Crystal, Symmetry, Functional, Cell length a [Å], Unit-cell edge length b [Å], Lattice parameter c [Å]
TiPN3, "C2/c, no. 15", DFT (PBEsol), 9.347, 8.630, 4.963